First-principles data

optB88-vdW predicts that W$_3$MoS$_6$Se$_2$ [No. 156] (uniaxial ε_[11$\bar{2}$0] = +3%, ε$_⊥$ = 0) has a CBM effective mass of 0.65 mₑ.
PBE+D3(BJ) predicts that Mo2S3Te [Imm2] has a CBM effective mass of 0.64 mₑ.
PBE gives Y3NbO7 [Cmmm] (at 20 GPa) (remark: doubtful) a CBM effective mass of 0.92 mₑ.
AM05 predicts that vacancy-ordered double perovskite rubidium hexachlorostannate(IV) [No. 225] (uniaxial [110] strain of +3%) has a CBM effective mass of 0.58 mₑ.
PBE gives GeHf$_2$O$_6$ [No. 5] (+3.6% biaxial strain parallel to (100)) a CBM effective mass of 0.65 mₑ.
PBE gives orthorhombic CrVO4 [Cmcm] (-1.5% uniaxial strain along [001], other dimensions held) (remark: doubtful) a CBM effective mass of 2.00 mₑ.
PBEsol predicts that a 2D sheet of tin(II) oxide (uniaxial strain ε$_{xx}$ = +1.5%, x ∥ shortest lattice vector) has a CBM effective mass of 0.94 mₑ.
PBE predicts that Cd$_2$TiGeO$_6$ [No. 146] has a CBM effective mass of 0.35 mₑ.
GFN1-xTB (tight binding) gives willemite-II trisilicon tetranitride (uniaxial ε_[001] = +3%, ε$_⊥$ = 0) a CBM effective mass of 0.77 mₑ. Measurements on Si3N4 (amorphous) find an electron mass of 0.5 m_e (film, approximate value).
r2SCAN+D3(BJ) predicts that PHF$_2$ [No. 19] (-2.25% biaxial strain parallel to (001)) (remark: doubtful) has a CBM effective mass of 0.71 mₑ.
LAK gives Li$_2$GeTeO$_6$ [No. 146] (-1% biaxial strain parallel to (0001)) a CBM effective mass of 0.52 mₑ.
revTPSS predicts that PbMgSeTe [No. 156] (pressure: 3 GPa) (remark: doubtful) has a CBM effective mass of 0.41 mₑ.